{"formula": "MgF2(110) surface", "case": "ligand transfer F* + TiCl4 → Cl* + TiFCl3, which hands Cl to a top Mg atom (originally bonded to 5 F), A = 1.58 nm² per surface cell", "xc": "r²SCAN+rVV10", "remark": "the ligand ends on another atom", "Cl–Mg interatomic distance in the final state for the intended bonding pair [angstrom]": 3.77}